Within r2SCAN-L, SrCaPd2Sn4Si2 (#5) (remark: doubtful: it includes the strain energy of another functional's geometry) is found to have a formation energy of -0.30 eV/atom. Within HSE06, LaFe2Ga (#194) is found to have a formation energy of -0.09 eV/atom. Within GAM, CaTcF6 (#225) is found to have a formation energy of -2.68 eV/atom. Ni4SnSi3 (#35) was studied in GGA-PBEsol, where its formation energy equals -0.32 eV/atom. Within RPA@r2SCAN, V3Mo2 (#166) is found to have a formation energy of -0.10 eV/atom. Within RPA@r2SCAN, indium(III) antimonide (InSb) (#187) is found to have a formation energy of 0.13 eV/atom. When InSb (cubic, F-43m) is measured, the formation enthalpy is -30.5 kJ/mol (298 K). HfNiCuAl (#164) was studied in vdW-DF2 (remark: doubtful: it includes the strain energy of another functional's geometry), where its formation energy equals -0.43 eV/atom. Within GGA-PBEsol, Co4Pd3 (#12) (spins ferromagnetic) is found to have a formation energy of 0.06 eV/atom. Within PET-OMat-S (machine-learned potential), Ti3TaCo4 (#166) is found to have a formation energy of -0.32 eV/atom. Pb2CdS3 (Immm) was studied in r²SCAN, where its formation energy equals -0.67 eV/atom. Cu3Pb3Se5Te (P3m1) was studied in r²SCAN, where its formation energy equals -0.26 eV/atom. Within WC, Ru3CoAl4 (#65) (remark: doubtful: it includes the strain energy of another functional's geometry) is found to have a formation energy of -0.62 eV/atom. MoAl5 (#155) was studied in LDA, where its formation energy equals -0.24 eV/atom. Within BLYP, Sr3Mg2Ag2Bi4 (#164) (remark: doubtful: it includes the strain energy of another functional's geometry) is found to have a formation energy of -0.68 eV/atom. Within r²SCAN, Nb2BiO6 (#12) is found to have a formation energy of -2.40 eV/atom. ScCuOTe (#166) was studied in r²SCAN, where its formation energy equals -1.77 eV/atom. Within GGA-PBEsol, Ag3AuIn8 (I4/m) is found to have a formation energy of -0.09 eV/atom. Within mBEEF, CdRhCo2C (#123) (remark: doubtful: it includes the strain energy of another functional's geometry) is found to have a formation energy of 0.12 eV/atom. Within RPA@PBEsol, TaNi7 (#187) (remark: doubtful: it includes the strain energy of another functional's geometry) is found to have a formation energy of -0.11 eV/atom. RuNiAg2Al6 (#38) was studied in r²SCAN, where its formation energy equals -0.24 eV/atom. Within WC, MgZrPdAg (#216) is found to have a formation energy of -0.43 eV/atom. Within r²SCAN, Pb4Sn3S7 (#44) is found to have a formation energy of -0.57 eV/atom. Within GGA-PBEsol, Hf2TiSi2 (#12) is found to have a formation energy of -0.74 eV/atom. Ti6O (#162) was studied in LDA (remark: doubtful: it includes the strain energy of another functional's geometry), where its formation energy equals -0.97 eV/atom.